a 5-layer stack of H-MoTe2 in AbA BcB CaC BcB AbA stacking, sites lettered from the bottom, anions in capitals
functional: r2SCAN+rVV10
remark: not checked against measurements
E_CBM(0.60 Γ→K) − E_vac (top side): -3.923 eV
CBM weight on layer 1 from the bottom: 14 %
CBM weight on layer 2 from the bottom: 24 %
CBM weight on layer 3 from the bottom: 22 %
CBM weight on layer 4 from the bottom: 24 %
CBM weight on layer 5 from the bottom: 14 %

antiparallel bilayer MgCl2 with AbC AcB stacking, stacking notation starts at the bottom, capitals mark anions
functional: HSE06 on r2SCAN+rVV10 geometries
remark: not checked against measurements; the conduction edge is a shallow state that may depend on the vacuum's width
EC(Γ) − E_vac,top: -1.797 eV
CBM weight on layer 1 from the bottom: 51 %
CBM weight on layer 2 from the bottom: 49 %